CC(O)CHC(C)O* on O-precovered Rh(211), 5.6 O nm⁻², surface cell area 1.07 nm²; optB88-vdW//rev-vdW-DF2 (remark: the same calculation in rev-vdW-DF2 missed its lab check on clean surfaces; the layer rearranges into a higher form than its reference, and a lower one may exist; the search may have missed a lower arrangement of the layer); formation energy (against CH4(g), H2O(g) and H2(g)) 7.43 eV; change in adsorption energy from the clean surface (positive if weaker) 1.54 eV
CH3CHOH adsorbate on Cu(111); r2SCAN+rVV10//rev-vdW-DF2 (remark: the same calculation in rev-vdW-DF2 missed its lab check); formation energy (against CH4(g), H2O(g) and H2(g)) 2.32 eV
Co(cyclo[CCHCHCHCH]) adsorbed on Si-terminated CoSi2(111); optB88-vdW//rev-vdW-DF2 (remark: the same calculation in rev-vdW-DF2 missed its lab check); formation energy (against Co(s), CH4(g) and H2(g)) 5.02 eV
interstitial O in amorphous In-Ga-Zn-O with an In:Ga:Zn atomic ratio of 2:3:1, at a site where it rests at charge 0 as a peroxide ion, with O bonded to In at 2.13 Å, In at 2.19 Å, and O bonded to Ga at 2.00 Å, Zn at 2.01 Å, Fermi level at the conduction band minimum, against ½O2; DD-PBE0 (remark: a learned potential made the glass; not checked against measurements, and a related check on crystals missed; a single hole may be bound too weakly; one site in one model); formation energy (charge -1) 0.52 eV
AlCl4* on Al/Ni-terminated NiAl(110); optB88-vdW//rev-vdW-DF2 (remark: the same calculation in rev-vdW-DF2 missed its lab check); formation energy (against Al(s), HCl(g) and H2(g)) -5.80 eV
Ta(CH3) adsorbed on the N termination of epsilon-TaN(10-11); RPBE//rev-vdW-DF2 (remark: the same calculation in rev-vdW-DF2 missed its lab check); formation energy (against Ta(s), CH4(g) and H2(g)) 1.15 eV
SiHCl adsorbed on Ni/Si-terminated NiSi(010) (axes b < a < c); optB88-vdW//rev-vdW-DF2 (remark: the same calculation in rev-vdW-DF2 missed its lab check); formation energy (against SiH4(g), HCl(g) and H2(g)) -1.93 eV
CHCHC on Si-terminated Mo3Si(110); r2SCAN+rVV10//rev-vdW-DF2 (remark: the same calculation in rev-vdW-DF2 missed its lab check); formation energy (against CH4(g) and H2(g)) 3.63 eV
near-interfacial nitrogen vacancy in the Si2N2O/Si(001) system, 4.6 Å deep in amorphous Si2N2O measured from interface 2, site bonded to 3 Si atoms, Fermi level at the VBM of Si, N2 molecules as reservoir; HISS (remark: one site in one model; not checked against measurements); formation energy (charge +1) 1.12 eV; formation energy (charge 0) 3.20 eV; formation energy (charge -1) 4.35 eV
OSiO* on Si-terminated IrSi(011) (setting with b < a < c); rev-vdW-DF2 (remark: this method missed its lab check); formation energy (against H2O(g), SiH4(g) and H2(g)) -2.97 eV
AlCl2 adsorbate on W(110); optB88-vdW//rev-vdW-DF2 (remark: the same calculation in rev-vdW-DF2 missed its lab check; a pose with a barely broken bond is lower; some starts fell apart, so it may be short-lived); formation energy (against Al(s), HCl(g) and H2(g)) -3.95 eV
Ru(Me-amd)(CO) adsorbed on Ru(0001), Me-amd: N,N'-dimethylacetamidinate; RPBE//rev-vdW-DF2 (remark: the same calculation in rev-vdW-DF2 missed its lab check); formation energy (against Ru(s), CH4(g), NH3(g), H2O(g) and H2(g)) 7.18 eV
nitrogen incorporated in place of oxygen in the amorphous Ga2O3 network, at an O site with original Ga–O bond lengths of 1.82, 1.91 and 1.95 Å, E_F at the CBM, referenced to ½N2 and ½O2; HSE06 (remark: a learned potential made the glass; not checked against measurements, and a related check on crystals missed; one site in one model); formation energy (charge +1) 6.49 eV; formation energy (charge -1) 3.70 eV
CCHC(C)O adsorbate on Mo(110); RPBE//rev-vdW-DF2 (remark: the same calculation in rev-vdW-DF2 missed its lab check); formation energy (against CH4(g), H2O(g) and H2(g)) 5.15 eV
H interstitial in amorphous In-Zn-O (In:Zn = 5:1), averaged over sites, E_F = CBM, ½H2 reference; HSE06 (relaxed in HSE06) (remark: a learned potential made the glass; not checked against measurements); formation energy (charge +1) -1.25 eV; formation energy (charge -1, counting only the hydride at -1) 1.48 eV
Ti(NH)I3 adsorbed on N/Ti-terminated TiN(100); r2SCAN+rVV10//rev-vdW-DF2 (remark: the same calculation in rev-vdW-DF2 missed its lab check); formation energy (against Ti(s), HI(g), NH3(g) and H2(g)) -8.11 eV
an N vacancy near the interface of Si4O5N2 on Si(001), 1.0 Å into the amorphous Si4O5N2 from interface 2, at a site bonded to 3 Si, Fermi level at the VBM of Si, against N2 molecules; HISS (remark: one site in one model; the defect moves or rebonds away from this site; not checked against measurements); formation energy (charge +1) 3.05 eV; formation energy (charge 0) 3.65 eV; formation energy (charge -1) 5.25 eV
O vacancy in the vicinity of the a-InGaZnO4/a-Al2O3 interface, 2.5 Å from interface 2 in a-InGaZnO4, coordinated by 1 Ga, 2 In and 1 Zn, E_F at the a-InGaZnO4 VBM, chemical potential referenced to O2 molecules; r2SCAN (remark: one site in one model; not converged with the cell's size; not checked against measurements); formation energy (charge 0) 3.85 eV
one added water molecule (whole or as two hydroxyls) in amorphous In-Ga-Zn oxide (In:Ga:Zn = 1:1:4), at a site beside a void where it rests at charge 0 as two hydroxyls, with O bonded to Zn at 2.06 Å, Zn at 2.14 Å, In at 2.20 Å, and O bonded to Zn at 2.06 Å, In at 2.20 Å, Fermi level at the conduction band minimum, against water vapour; DD-PBE0 (remark: a learned potential made the glass; not checked against measurements, and a related check on crystals missed; without dispersion; one site in one model); formation energy (charge 0) -1.17 eV
one added water molecule (whole or as two hydroxyls) in amorphous In-Ga-Zn oxide (In:Ga:Zn = 4:2:3), at a site beside a void where it rests at charge 0 as two hydroxyls, with O bonded to In at 2.19 Å, In at 2.19 Å, Ga at 2.29 Å, and O bonded to In at 2.13 Å, In at 2.16 Å, Fermi level at the conduction band minimum, against water vapour; HSE06 (relaxed in HSE06) (remark: a learned potential made the glass; not checked against measurements, and a related check on crystals missed; without dispersion; one site in one model); formation energy (charge 0) -0.46 eV
S vacancy in the near-interface region of amorphous Al2O3 on a single MoS2 layer, 1.5 Å into the monolayer MoS2 from interface 2, at a site bonded to 3 Mo, Fermi level at the VBM of monolayer MoS2, against orthorhombic S8; r2SCAN+rVV10 (remark: one site in one model; not checked against measurements); formation energy (charge 0) 3.02 eV; formation energy (charge -2) 6.23 eV
interstitial H in amorphous In-Ga-Zn oxide (In:Ga:Zn = 5:1:6), mean over sites, Fermi level at the conduction band minimum, against ½H2; r2SCAN (remark: a learned potential made the glass; not checked against measurements; some of its traps are shallow in r2SCAN, and may ionise in a larger cell); formation energy (charge -1) 0.84 eV
nitrogen incorporated in place of oxygen in an amorphous In-Zn-O network (In-to-Zn ratio of 1 to 5), fourfold oxygen site, Zn–O bonds of 1.95, 1.96, 1.96 and 2.01 Å before substitution, ε_F at the CBM, ½N2 and ½O2 as references; HSE06 (remark: a learned potential made the glass; not checked against measurements, and a related check on crystals missed; one site in one model); formation energy (charge +1) 5.25 eV; formation energy (charge -1) 4.03 eV
Ta(CH3)4Cl on Al-terminated Al3Ta(110); rev-vdW-DF2 (remark: this method missed its lab check); formation energy (against Ta(s), CH4(g), HCl(g) and H2(g)) 1.28 eV